Computed values

We ran r2SCAN+U on BaW2O6 (C2/m) and found that its density is 7.08 g/cm³ and its energy above competing phases is 68 meV/atom.

We ran r2SCAN+rVV10 on NF3 (Pa-3) and found that its magnetic moment is 0.00 μB/atom.

When Ag3 Se4 Ta1 (No. 215) is calculated with r2SCAN+rVV10, the volume is 29.1 Å³/atom.

When Cu1 Ti1 V2 (No. 129) is calculated with r²SCAN, the magnetic moment is 0.00 μB/atom.

When the (110) surface of LiScAu (Cmcm) (another cut) is calculated with r2SCAN+rVV10, the surface energy is 1.28 J/m2.

When Pd4 Pt8 Sc1 Zr3 (No. 139) is calculated with r²SCAN, the volume is 16.1 Å³/atom.

We ran r²SCAN on Cs1 Li1 Mo1 O4 (No. 216) and found that its volume is 21.3 Å³/atom.

We ran G0W0 from r2SCAN on Ba1 Cs2 Ir1 (No. 63) (start: r²SCAN) and found that its lifetime of electrons at 2 eV by G0W0 is 1.9 fs, its inelastic mean free path of electrons at 2 eV by G0W0 is 0.4 nm, its lifetime of holes at 2 eV by G0W0 is 2.6 fs, its inelastic mean free path of holes at 2 eV by G0W0 is 0.3 nm and its inelastic mean free path of electrons at 5 eV by G0W0 is 0.3 nm.

We ran r²SCAN on Ga1 Ni2 Zn2 (No. 164) and found that its shear modulus is 48 GPa and its Young's modulus is 128 GPa.

When Mg1 P2 Sn1 (No. 115) is calculated with a fit to the RPA's screening (on r2SCAN's bands), the inverse range of the screening is 1.17 Å⁻¹.

We ran r²SCAN on Fe3 Ni1 (102) (No. 123) and found that its work function is 4.79 eV.

We ran HSE06 on B16 La3 W4 Y1 (No. 6) and found that its calculated band gap is 0.42 eV.

When Co16 Lu5 Zr3 (No. 215) is calculated with r2SCAN, at 300 K with vibrations, the volume at 300 K with vibrations by r2SCAN is 14.48 Å³ per atom.

We ran PBEsol on Ga2GeSi5As2 (R-3m) and found that its formation energy is -0.09 eV/atom.

We ran HSE06 on Nb1 O6 Ta1 Zn1 (No. 102) and found that its calculated band gap is 4.03 eV.

When Be2 Hg1 Te3 (No. 9) is calculated with HSEsol, the volume is 25.3 Å³/atom.

We ran r²SCAN on Ag2PdO3 (Cm) and found that its volume is 13.4 Å³/atom.

When Ni5 O8 (No. 10) is calculated with r2SCAN+U, the Debye mean of the sound speeds is 3.32 km/s, the highest sound speed in any direction is 8.16 km/s, the lowest sound speed in any direction is 1.90 km/s, the acoustic impedance of a polycrystal is 28.9 MRayl and the least lattice thermal conductivity at 300 K by Cahill's model is 1.22 W/(m K).

We ran r2SCAN+U on CuCoO2 delafossite (NM calculation) and found that its density is 6.51 g/cm³.

We ran r²SCAN on P2 S1 Sc3 (No. 71) and found that its density is 3.44 g/cm³, its energy above competing phases is -7 meV/atom, its cohesive energy is 5.53 eV/atom and its states at Fermi level is 0.27 per eV per atom.

We ran HSE06 on Lu1 Te2 (No. 12) and found that its calculated band gap is 0.64 eV.

We ran r²SCAN on AuCu3-type YSn3 (221) (No. 221) and found that its work function is 3.85 eV.

When Al2 B8 Cl3 Na1 O18 Sr4 (No. 102) is calculated with r²SCAN, the electronic permittivity is 2.71, the lowest optical vibration at Γ is -22 cm⁻¹ and the highest vibration at Γ, with the longitudinal shift is 1477 cm⁻¹.

When Al1 Cr2 O12 V3 (No. 12) is calculated with HSE06, on the structure from r2SCAN+U, of the electrons alone, at long wavelengths, the refractive index is 2.271 and the birefringence is 0.172.

We ran r2SCAN+rVV10 on the (120) surface of Na2CdSnS4 (Pmn21) and found that its surface energy is 0.33 J/m2.

When AgAsO3 (R-3) (wavelength: 355, thickness: 2000, diameter: 80, bias: 5, gap: HSE06, bands: semilocal) is calculated with AMSET (on r2SCAN's bands), the mobility of electrons in the photodiode is 83.3 cm²/(V s) and the mobility of holes in the photodiode is 3.4 cm²/(V s).

We ran a learned potential, harmonic, on a structure that the potential relaxed and DFT didn't on Be2 F8 K1 Li1 Na2 (No. 147) (element: Na) and found that its lowest optical phonon at Γ (negative if imaginary) by a learned potential is 88 cm⁻¹, its highest phonon at Γ without the LO shift by a learned potential is 962 cm⁻¹, its lowest phonon among the waves that double the cell (negative if imaginary) by a learned potential is 39 cm⁻¹, its most imaginary phonon (negative, or 0 if there is none) by a learned potential is 0 cm⁻¹, its top of the phonon spectrum by a learned potential is 1007 cm⁻¹ and its mean phonon frequency by a learned potential is 335 cm⁻¹.

We ran LDA on NbB2 (I41/amd) and found that its magnetic moment is 0.00 μB/atom.

When V2O5 (C2/m) (wavelength: 248, thickness: 2000, diameter: 80, bias: 5, gap: HSE06, bands: semilocal) is calculated with HSE06, without spin-orbit coupling, the calculated band gap in the photodiode is 3.14 eV.

When Ga2 Ge2 Ir2 Os1 Zn1 (No. 118) is calculated with r²SCAN, the density is 12.75 g/cm³, the cohesive energy is 4.91 eV/atom and the states at Fermi level is 0.019 per eV per atom.

We ran r2SCAN+rVV10 on Br4 Ga6 Hf8 N8 S2 Zn1 (No. 147) and found that its formation energy is -1.44 eV/atom.

When Cd1 Ge3 Te4 (No. 160) is calculated with r²SCAN, the magnetic moment is 0.00 μB/atom.